DFT results

Q: What does DFT (r2SCAN) give for cubic Fe₃Ir (space group No. 225)?
A: The absorption of a small sphere in water (400 to 700 nm) is 15 μm²/μm³ and the absorption of a small sphere in water (700 to 1350 nm) is 4.6 μm²/μm³.

Q: What does DFT (r2SCAN) give for hexagonal LaPdCu (space group No. 187)?
A: The absorption of a small sphere in water (400 to 700 nm) is 17 μm²/μm³ and the absorption of a small sphere in water (700 to 1350 nm) is 7.1 μm²/μm³.

Task: estimate the DFT (r2SCAN) result for Ni8Ge2B3 (space group Pmmn).
Answer: absorption of a small sphere in water (400 to 700 nm) 16 μm²/μm³ and absorption of a small sphere in water (700 to 1350 nm) 4.0 μm²/μm³

Q: What does DFT (r2SCAN) give for orthorhombic ScMnRu (space group No. 74)?
A: The absorption of a small sphere in water (400 to 700 nm) is 12 μm²/μm³ and the absorption of a small sphere in water (700 to 1350 nm) is 4.2 μm²/μm³.

Task: estimate the DFT (r2SCAN) result for tetragonal Sr₂Ir₂AlSi (space group No. 99).
Answer: absorption of a small sphere in water (400 to 700 nm) 23 μm²/μm³ and absorption of a small sphere in water (700 to 1350 nm) 6.1 μm²/μm³

Q: What does DFT (r2SCAN) give for tetragonal SrPdAlSi₂ (space group No. 119)?
A: The absorption of a small sphere in water (400 to 700 nm) is 12 μm²/μm³ and the absorption of a small sphere in water (700 to 1350 nm) is 7.6 μm²/μm³.

Task: estimate the DFT (r2SCAN) result for tetragonal Y₆CuAl₂ (space group No. 136).
Answer: absorption of a small sphere in water (400 to 700 nm) 22 μm²/μm³ and absorption of a small sphere in water (700 to 1350 nm) 6.2 μm²/μm³

Task: estimate the DFT (r2SCAN) result for orthorhombic ScNiSn₂ (space group No. 63).
Answer: absorption of a small sphere in water (400 to 700 nm) 13 μm²/μm³ and absorption of a small sphere in water (700 to 1350 nm) 4.8 μm²/μm³